Calculated properties

compound & space group & theory & volume [Å³/atom] \\
\hline
orthorhombic V-W-Mo compound V₃W₃Mo₂ & Immm, No. 71 & GGA-PBEsol & 14.5 \\
monoclinic CoI₃ (cobalt iodide) & C2/m, No. 12 & r²SCAN+rVV10 & 30.9 \\